Simulation summary

At the transition-state theory on r2SCAN+rVV10 level, the reaction TiCl4 → TiCl4* (between the inhibitors) at a full inhibitor layer of bis(dimethylamino)dimethylsilane (bound by SiMe2(NMe2)2 → SiC6H17N2* + ½ H2; 1.9 per nm²) on pristine Ru(0001) (1.57 nm² supercell, gas pressure 10 Pa) (remark: not checked against measurements; from a constrained structure, not a true saddle; other bonds change too; the inhibitors move aside, over an unknown barrier; the top may be a constrained point on the way into the layer; with estimated vibrations) shows a log10 of the reverse rate constant in s⁻¹ (250 °C) of -0.3.